Calculated properties

compound; symmetry; system; theory; remark; electron-phonon resistivity at 300 K [μΩ cm]; observed
Al2NiRh; P4/mmm, #123; -; DFT (r2SCAN); -; 9.1; -
Zr2WRh; P4/mmm; -; DFT-PBEsol; -; 19.1; -
SnPdSc; F-43m, #216; on the lattice of ScNiSn; DFT-PBEsol; -; 25.5; -
NiRu3Y2; R-3m, #166; -; DFT-PBEsol; -; 34.8; -
AgZn3; Cmmm, #65; -; DFT (r2SCAN); -; 6.3; -
Zr2PdNi3Al2; P3m1; -; DFT-PBEsol; -; 25.0; -
NbW2Pd3; P4/mmm; -; DFT-PBEsol; -; 15.0; -
Mo2NbHf; P4/mmm, #123; -; DFT-PBEsol; -; 12.0; -
AlTi4N2S; P-6m2, #187; on the lattice of Ti4AlC2S; DFT-PBEsol; -; 32.8; -
AlY3Mg2; P-3m1, #164; on the lattice of Mg2Y3In; DFT-PBEsol; -; 52.2; -
hcp indium metal; -; -; DFT-PBEsol; -; 11.1; In (A6, I4/mmm): resistivity 8.37 μΩ cm
Mg3Ir2RhGa3; P-62m; -; DFT-PBEsol; -; 13.3; -
AuCu2; Immm, #71; on the lattice of Pd2Au; DFT (r2SCAN); -; 6.7; -
SnZr6Zn; P-6m2, #187; -; DFT-PBEsol; doubtful; 77.0; -
NiIr3Si2; P-4m2, #115; -; DFT-PBEsol; -; 8.3; -
ScSi (scandium monosilicide); Pnma, #62; on the lattice of TiSi; DFT (r2SCAN); -; 14.0; unstrained ScSi (Cmcm): resistivity 30 μΩ cm (293 K)